First-principles data

crystal & space group & case & functional & remark & result \\
\hline
N_O in amorphous In-Ga-Zn-O (In:Ga:Zn = 1:1:2) & - & O site, d(Ga–O) = 1.79, 1.85 Å and d(Zn–O) = 1.94 Å in the defect-free cell & DD-PBE0 & a learned potential made the glass; not checked against measurements, and a related check on crystals missed; one site in one model & transition level ε(−1/+1) measured down from the CBM 1.31 eV; transition level ε(−1/+1) measured from the VBM 2.19 eV \\
loss of one H atom from adsorbed CH2OH to the Ru(0001) surface, leaving CHOH* and H*, at an oxygen precoverage of 3.9 atoms per nm² & - & supercell area of 1.02 nm² & r2SCAN+rVV10//rev-vdW-DF2 & not checked against measurements & ΔE_rxn (species adsorbed separately) -0.19 eV \\
wurtzite Al0.75Sc0.25N with Zn on 2.08% of the cation sites and Si on 2.08% of the cation sites & - & stress-free, one quasi-random Al34Sc12SiZnN48 cell & r2SCAN+rVV10 & not checked against measurements & a-axis length 3.216 Å; c lattice parameter 5.012 Å \\
amorphous Ga-Zn oxide (Ga:Zn = 2:1) & - & Ga atom (neighbours O at 1.79, 1.84 and 1.90 Å; H at 1.64 Å; nearest metal Ga at 3.00 Å; 1.64 Å from the defect) at an O vacancy holding one H (charge +1; as H on metal; the missing O was bonded to 3 Ga; nearest metals Ga at 1.8 Å, Ga at 2.0 Å, Ga at 2.3 Å, Ga at 3.3 Å and Zn at 3.4 Å) & HSE06 ΔSCF on r2SCAN geometries & not checked against measurements; a learned potential made the glass; without the cell's charged background, about 0.2 eV higher per unit of positive charge & gallium 2p core-level binding energy minus its mean value in the film without defects 0.51 eV \\
zinc-blende AlAs & F-43m & Cl on As's site, charge +2, no free-carrier scattering, 1e20 defects/cm³ & r2SCAN + T-matrix and Boltzmann transport & this method missed its lab check on dopants that give free carriers; the defect's scattering is probably a little low; rough, as an atom is too loosely held to be harmonic & mean defect-induced phonon scattering rate at 0.5 THz 40 ns⁻¹; mean defect-induced phonon scattering rate at 1 THz 17 ns⁻¹; mean defect-induced phonon scattering rate at 1.5 THz 150 ns⁻¹; mean defect-induced phonon scattering rate at 2 THz 17 ns⁻¹; mean defect-induced phonon scattering rate at 3 THz 38 ns⁻¹; mean defect-induced phonon scattering rate at 4 THz 77 ns⁻¹ \\
an O vacancy in amorphous In-Ga-Zn oxide (In:Ga:Zn = 1:4:1) & - & mean over samples & r2SCAN meta-GGA & a learned potential made the glass; not checked against measurements; the RPA puts such levels lower in energy & Ec − E(+2/0), lowest-energy site for each charge state -0.12 eV \\
an isolated pair of neutral He and Hf atoms & - & lowest electronic state found, relative to the separate atoms & scalar-relativistic Hartree-Fock & not checked against measurements & pair potential V(r) at r = 0.1 Å 8955.3 eV; pair potential V(r) at r = 0.125 Å 6133.5 eV; pair potential V(r) at r = 0.15 Å 4397.9 eV; pair potential V(r) at r = 0.2 Å 2445.0 eV; pair potential V(r) at r = 0.25 Å 1476.6 eV; pair potential V(r) at r = 0.3 Å 957.9 eV \\
gas-phase reaction Ru(EtCp)2 + NH3 → Ru(EtCp)(NH2) + EtCpH & - & - & r2SCAN-D4//PBE0-D3(BJ) & not checked against measurements; the saddle lies below the separated products; the barrier from the reactants' complex may be much higher & enthalpy of activation at 298 K (one step, relative to separated reactants) 190.5 kJ/mol \\
Si2 on Si-terminated tetragonal MoSi2(112) & - & - & r2SCAN+rVV10//rev-vdW-DF2 & the same calculation in rev-vdW-DF2 missed its lab check; the surface itself rearranges & formation energy w.r.t. SiH4(g) + H2(g) -0.23 eV \\
Ti(NH)Cl adsorbed on TiN(100) exposing both N and Ti atoms & - & - & rev-vdW-DF2 & - & shortest Ti–N bond length between adsorbate and surface 1.90 Å; d_min(Ti_ads-Ti_surf) 2.82 Å; shortest Cl–Ti bond length between adsorbate and surface 2.69 Å; shortest N–Ti bond length between adsorbate and surface 2.06 Å; d_Ti–Cl of the adsorbed species 2.35 Å; d_Ti–N of the adsorbed species 1.83 Å \\
missing oxygen atom in amorphous In-Zn oxide with an In-to-Zn atomic ratio of 1:2 & - & N = 156 atoms, sample 2 & r2SCAN + transition-state theory & a learned potential made the glass; not checked against measurements; corrected for the glass's own relaxation & log₁₀(D / cm² s⁻¹) at 300 °C for EF = E_CBM, including trapping at q = 0 -11.3; log₁₀(D / cm² s⁻¹) at 400 °C for EF = E_CBM, including trapping at q = 0 -9.6 \\
amorphous oxide with a metal composition of In:Ga:Zn = 10:1:1 & - & In atom (bonded to 5 O; 3.53 Å from the defect) at an O vacancy (charge 0; the missing O was bonded to 3 In; nearest metals In at 1.5 Å, In at 1.9 Å, In at 2.6 Å, In at 3.0 Å and In at 3.5 Å) & LAK on r2SCAN geometries & such values missed their lab check, which had only other elements; a learned potential made the glass & ¹¹⁵In quadrupole coupling C_Q (eQV_zz/h) -267 MHz \\
gaseous MoCl(PMe3) & - & name: chloro(trimethylphosphine)molybdenum & ωB97X-D3(BJ) & - & Hirshfeld partial charge on molybdenum 0.17 e; Hirshfeld partial charge on chlorine -0.39 e; Hirshfeld charge on the trimethylphosphine ligand 0.22 e; unpaired spin population on molybdenum from Hirshfeld analysis 4.55; unpaired spin population on chlorine from Hirshfeld analysis 0.14; sum of Hirshfeld atomic spin populations over the PMe3 ligand 0.31 \\
amorphous oxide with a metal composition of In:Ga:Zn = 3:1:2 & - & Ga atom (bonded to 5 O; 3.32 Å from the defect) at interstitial H (charge -1; as H on metal; nearest metals Zn at 1.8 Å, In at 1.9 Å, Zn at 2.5 Å, In at 2.7 Å and Ga at 3.3 Å) & r2SCAN meta-GGA & not checked against measurements; a learned potential made the glass; usually not the lowest form at this charge; includes a lasting rearrangement of the glass; without the cell's charged background, about 0.2 eV higher per unit of positive charge; with the core hole its sign may differ & Ga 1s binding energy shift in the initial-state approximation, relative to the Ga mean in the pristine film -0.14 eV; defect-induced initial-state shift in the Ga 1s binding energy of the same atom 0.05 eV \\
H at an interstitial site in amorphous In-Ga-Zn oxide (In:Ga:Zn = 5:1:3 at. ratio) & - & N = 168 atoms, sample 1 & HSE06 (relaxed in HSE06) & a learned potential made the glass; not checked against measurements; the RPA puts such levels lower in energy & Ec − E(+1/-1) between the ground-state sites of the two charge states (q = -1: hydride only) -0.91 eV; Ec − E(+1/-1), lowest-energy site for each charge state -0.91 eV \\
bare W(110) & - & reaction HfI4 → HfI3* + I* at a full inhibitor layer of ethanol (bound by EtOH → C2H5O* + ½ H2; 6.7 per nm²), less one molecule per cell,, 1.48 nm² cell & r2SCAN+rVV10 & not checked against measurements; a lower path may exist; from a constrained structure, not a true saddle; the inhibitors move aside, over an unknown barrier; the reference layer relaxed to a lower form; the top may be a constrained point on the way into the layer & transition-state energy referenced to the reactants at infinite separation -0.52 eV; ΔE‡ shift of the TS level by the inhibitor (inhibited − uninhibited, best site on each) 4.68 eV \\
cyclo-[C(CH2CH3)CH2CH2CH2CH2] on Si-terminated CoSi2(111) & - & - & rev-vdW-DF2 & this method missed its lab check & formation energy w.r.t. CH4(g) + H2(g) 4.49 eV \\
OH on Co/Si-terminated CoSi(100) with 15.4 preadsorbed Si atoms per nm² & - & supercell area of 1.17 nm² & optB88-vdW//rev-vdW-DF2 & the same calculation in rev-vdW-DF2 missed its lab check on clean surfaces; the surface itself rearranges & formation energy w.r.t. H2O(g) + H2(g) -1.35 eV; change in adsorbate binding energy from the clean surface (positive = weakened, negative = strengthened) -0.44 eV \\
F_O in amorphous In-Zn oxide (In:Zn = 1:3) & - & site average, EF at the conduction-band edge, referenced to ½F2 and ½O2 & HISS & a learned potential made the glass; not checked against measurements; some sites trap no further electrons & defect formation energy, q = +1 -0.77 eV \\
atomic phosphorus adsorbed as a layer on Cu(111) & - & supercell area of 0.9 nm² & rev-vdW-DF2 & - & E_f per adsorbate at 15.5 nm⁻² (average, referenced to PH3(g) and H2(g)) -0.50 eV \\
Si substituting for Mo at the coincidence interface of tetragonal MoSi2(110) with bcc Ta(110) & - & 1 antisite/1.06 nm², supercell matching 3:7 surface cells, rotation θ = 24.7°, ε(Ta) = 1.4%, -3.1% & r2SCAN meta-GGA & not checked against measurements; an idealized interface, with no sites tried inside the Ta; the conductor would break within itself first & free-surface segregation energy of an antisite atom from a substitutional site in bulk MoSi2 to the MoSi2 fracture surface (negative if bound) -4.88 eV \\
Na_i in amorphous SrTiO3 & - & EF = (E_VBM + E_CBM)/2 & DD-PBE0 on r2SCAN geometries & not checked against measurements; a learned potential made the glass & charge state with the lowest formation energy 1 e \\
clean Mo(110) surface & - & reaction C4H10O3P* → C4H10O2P* + O* at a full inhibitor layer of butylphosphonic acid (bound by BuPO3H2 → PC4H10O3* + ½ H2; 5.9 per nm²), surface cell area 1.54 nm² & r2SCAN+rVV10 & this method missed its lab check on layers' densities and losses; a structure isn't fully relaxed; other bonds change too & reaction barrier 1.79 eV \\
amorphous In-Zn-O with In:Zn = 1:1 & - & Zn atom (neighbours O at 1.86, 2.00, 2.02 and 2.05 Å; nearest metal Zn at 3.01 Å), pristine, quenched model 1 & LAK ΔSCF on r2SCAN geometries & not checked against measurements; a learned potential made the glass & zinc 2p core-level binding energy minus its mean value in the film without defects -0.32 eV \\